First-principles data

platinum gold phosphide Pt4Au5P (No. 12); r2SCAN; density 18.09 g/cm³; energy above competing phases 16 meV/atom; cohesive energy 4.46 eV/atom; states at Fermi level 0.36 per eV per atom
As16O41 (No. 1); r2SCAN; density 4.41 g/cm³; energy above competing phases 36 meV/atom; cohesive energy 3.96 eV/atom
strontium copper oxide Sr2CuO3 (No. 71); r²SCAN+U; density 5.47 g/cm³; energy above competing phases -30 meV/atom
BaZrNbSe5 (P-1); r2SCAN; density 5.49 g/cm³; energy above competing phases 56 meV/atom; cohesive energy 4.89 eV/atom; states at Fermi level 0.18 per eV per atom